Calculated properties

Within r2SCAN+rVV10, Pt/Mg(0001) (single adatom, B step, triangular microfacet) (remark: the adatom is metastable, as it's lower once it enters or rearranges the surface) is found to have a distance to the closest Mg atom at the foot of the step of 2.44 Å and a magnitude of the Hirshfeld spin moment at the step's foot of 0.00 μ_B.